Computed values

With RPBE, we obtain for orthorhombic NbSbO₅ (Cmc2₁, orthorhombic) (remark: doubtful: it includes the strain energy of another functional's geometry) a mixing energy relative to Sb₂O₅ and Nb₂O₅ in the Cmcm structure of 14.14 meV/atom.